DFT results

Crystal & System & Functional & Remark & C_Q(¹⁷O) [MHz] & Asymmetry parameter η of the electric field gradient tensor \\
\hline
amorphous indium zinc oxide with an atomic In:Zn ratio of 1:2 & O atom (bonded to 1 In and 3 Zn; 2.64 Å from the defect) at two interstitial H from a split H2 (charge 0; as one H on metal and a hydroxyl; the metals nearest to either H are Zn at 1.6 Å, Zn at 2.4 Å, Zn at 2.4 Å, Zn at 2.5 Å and In at 2.6 Å) & r2SCAN meta-GGA & such values missed their lab check; a learned potential made the glass & -2.12 & 0.85 \\